HfZr4N5 (I4/m) | revPBE | elastic tensor component C33 501.1 GPa | elastic tensor component C44 115.9 GPa | Hill-averaged Poisson ratio 0.248 | polycrystalline longitudinal sound velocity 7.178 km s⁻¹ | polycrystalline transverse sound velocity 4.156 km s⁻¹ | elastic Debye temperature θ_D 595.7 K